Simulation summary

Task: estimate the r²SCAN result for delafossite CuInO2 (ε_biax = +1.6% in the (11-20) plane).
Answer: strain energy 5.845 meV/atom and average in-plane normal stress (+ tensile, − compressive) 4.410 GPa

Q: What does GFN1-xTB (tight binding) give for monoclinic ordered Ga0.75Al0.25N (Cm) (ε_biax = +2% in the (001) plane)?
A: The strain energy is 5.347 meV/atom and the average in-plane normal stress (+ tensile, − compressive) is 3.270 GPa.